Crystal  Space group  System  Theory  Remark  Result
SnGe₂Te₃  P3m1, #156  ultrathin sheet, 2 layers  HISS  -  calculated bandgap energy 0.00 eV
WFe₅Al₄  P4/mmm, #123  (101) facet, 8.5 Å film  DFT (r2SCAN)  doubtful: the cell isn't fully relaxed  vacuum work function 4.17 eV
IrCuB  Fdd2, #43  Ir_{B} (q = 0) defect, 24-atom cell  optB88-vdW  -  DOS near EF (about ±0.4 eV) 0.419 states/eV per atom
α-cristobalite GeO2  P41212  H substituting for O, 1 in 16  DFT (PBEsol)  -  unit-cell edge length c 7.222 Å; average of the 2 shortest interatomic distances from the doping site 1.774 Å; relative change in mean atomic volume 2.605 %